Calculated properties

| crystal | case | functional | remark | result |
|---|---|---|---|---|
| Ga-Zn-O in the amorphous phase (Ga:Zn at. ratio 1:5) | Zn atom (neighbours O at 1.89, 1.96, 2.06 and 2.15 Å; nearest metal Zn at 2.69 Å; 4.09 Å from the defect) at interstitial H (charge 0; as H on metal; nearest metals Zn at 1.6 Å, Zn at 1.7 Å, Zn at 2.6 Å, Zn at 2.7 Å and Ga at 3.3 Å) | r2SCAN meta-GGA | a learned potential made the glass; the structure isn't a minimum in HSE06; the isotropic part lacks core polarization; this form is never the stable one in HSE06 | isotropic ⁶⁷Zn hyperfine coupling -11.6 MHz; principal ⁶⁷Zn hyperfine value (smallest in size) -9.3 MHz; principal ⁶⁷Zn hyperfine value (middle in size) -10.3 MHz; principal ⁶⁷Zn hyperfine value (largest in size) -15.3 MHz |
| adsorbate-free Mo(110) | Cl atom (in BCl2; bonded to B, and to Mo of the surface) of the adsorbed product of the step BCl3 → BCl2* + Cl*, adsorption density 0.89 nm⁻² | RPBE ΔSCF on r2SCAN+rVV10 geometries | not checked against measurements; the product may have lower forms | core-level Cl 2p3/2 binding-energy shift (relative to Cl bonded to B in gaseous BCl3, after adding the adsorbate-free surface's work function) -3.06 eV |
| the aqueous equilibrium [WO(O2)2(OH)(H2O)]⁻ ⇌ [WO(O2)2(OH)2]²⁻ + H⁺ | ligand, in any protonation state: peroxide | r2SCAN-D4/SMD//B3LYP-D4 with no outer waters and a literature proton hydration energy | the same calculation in ωB97M-V/SMD missed its lab check; the method's mean absolute error on like measurements is 4.0 log units | pKa at 25 °C 13.7 |
| inward diffusion of C at the Si-terminated PtSi(011) surface | axes b < a < c, 1.3 C atoms/nm², from its most stable site on the surface to that up to 2.37 Å deep | RPBE + harmonic transition-state theory on rescaled rev-vdW-DF2 geometries and vibrations | not checked against measurements; the saddle leads to a state with a displaced host atom | log10 of the rate constant in s⁻¹ (200 °C) -0.9; log10 of the rate constant in s⁻¹ (300 °C) 1.5; log10 of the rate constant in s⁻¹ (400 °C) 3.2 |